Simulation summary

4H-SiC (No. 186), Mn on the Si site, 4H polytype, charge -2, spin 5/2, on the hexagonal site of Si, about C3v symmetry, nucleus: Si with 4 C at 1.82 to 1.90 Å, 3.08 Å from the atom with the most spin, mean of 9 alike | r²SCAN on HSE06 geometries | atomic spin population (Voronoi partitioning): 0.027 electrons
diamond cubic Si, Al–Pt complex (Al(Si)–Pt(Si)), charge 0, spin 1/2, about C1 symmetry, nucleus: Si with 4 Si at 2.35 to 2.36 Å, 3.77 Å from the atom with the most spin | DD-PBE0 on HSE06 geometries | atomic spin population (Voronoi partitioning): 0.030 electrons
m-HfO₂, Ta at an interstitial site, charge -2, spin 1/2, about C1 symmetry, nucleus: Hf with 7 O at 2.09 to 2.26 Å, 2.86 Å from the atom with the most spin | hybrid DFT (HSE06) (remark: this charge is never the stable one) | atomic spin population (Voronoi partitioning): 0.069 electrons | atomic p spin population ρp (PAW sphere): 0.001 electrons | Nd↑ − Nd↓ in the atom's PAW sphere: 0.064 electrons
alpha-quartz SiO2 (P3221), C on O's site next to Mg on Si's site, charge 0, spin 1, about C1 symmetry, nucleus: Si with 4 O at 1.59 to 1.69 Å, 2.75 Å from the atom with the most spin | hybrid DFT (HSE06) (remark: the ground state is unsure) | atomic spin population (Voronoi partitioning): 0.018 electrons | atomic s spin population ρs (PAW sphere): 0.005 electrons | atomic p spin population ρp (PAW sphere): 0.009 electrons | Nd↑ − Nd↓ in the atom's PAW sphere: 0.005 electrons